First-principles data

vdW-DF-C09 predicts that the (100) surface of tetragonal Mg4LaIr2 (space group P42/mnm, tetragonal) (thickness t = 4.2 Å) has an average DOS within approximately ±0.2 eV of the Fermi level of 0.625 states/eV per atom.